Computed values

[PBE0@PBE] CdZnS2 (P3m1), (11-20) surface, 3.9 Å film: computed smallest direct gap = 4.487 eV
[DFT (PBEsol)] ordered Cd₀.₅Hg₀.₅S₀.₅Se₀.₅ (112̄0) surface (R3m), slab thickness = 8.5 Å: computed smallest direct gap = 1.049 eV
[revPBE] GaAs (gallium arsenide), (110) slab, slab thickness = 4.0 Å: computed smallest direct gap = 1.769 eV; vs observed: bulk GaAs (F-43m): band gap = 1.42 eV (298 K, direct)
[HSE06@PBE] SnGeS2 (P21/m), sheet, 1 layer: computed smallest direct gap = 2.019 eV